Simulation summary

When lanthanum trifluoride (#194) (+1% strain applied along the [0001] axis) is calculated with HSE06, the calculated energy gap is 9.59 eV. In experiments on unstrained LaF3 (P-3c1), the band gap is 10.0 eV (approximate value).